Formula  System  Functional  Remark  Result
scandium-doped wurtzite AlN (27.1% of cation sites)  zero stress, one Al<sub>35</sub>Sc<sub>13</sub>N<sub>48</sub> SQS supercell, coherent switching path through the planar layered-hexagonal structure  LDA  not checked against measurements  switching barrier 70.5 meV per formula unit; energy of the reversed state relative to the start, with the dopants left in place 2.7 meV per formula unit
rutile TiO2 with 2 Al for Ti and 1 O vacancy in 16 formula units  lowest arrangement found, (100) film at -1% biaxial strain, space group Cm, the ideal rutile cell's axes, single domain at 0 K and fixed strain  PBEsol  the same calculation in r2SCAN+rVV10 missed its lab check; the rutile cell can't hold a distortion that may lower it; the cell is polar, so this may be a frozen ferroelectric's response; undoped rutile TiO2 comes out much too soft  mean static permittivity 650; static permittivity normal to the film 132; static permittivity along a 133; static permittivity along b 114; static permittivity along c 1700
amorphous Ga-Zn-O with Ga:Zn = 5:1  Ga atom (with a share of the trapped electrons; neighbours O at 1.87, 1.90 and 1.92 Å; nearest metal Ga at 2.47 Å; 3.35 Å from the defect) at interstitial H (charge -1; as a hydroxyl; nearest metals Ga at 2.4 Å, Ga at 2.4 Å, Zn at 2.9 Å, Ga at 2.9 Å and Ga at 3.3 Å)  r2SCAN  a learned potential made the glass; metals trap two of the electrons, and in HSE06 such forms are almost never as stable as charge +1  gain of s electrons in the atom's sphere (relative to the same atom without the defect) 0.06
amorphous In-Ga-Zn oxide (In:Ga:Zn = 1:3:6)  O atom (bonded to 2 Ga and 2 Zn; to 1 Ga and 2 Zn without the defect; 2.74 Å from the defect) at interstitial H (charge -1; as H on metal; nearest metals Zn at 1.6 Å, Zn at 1.7 Å, Zn at 2.7 Å, Zn at 3.0 Å and Zn at 3.0 Å)  LAK on r²SCAN geometries  such values missed their lab check; a learned potential made the glass; usually not the lowest form at this charge  quadrupole coupling C_Q of ¹⁷O -2.76 MHz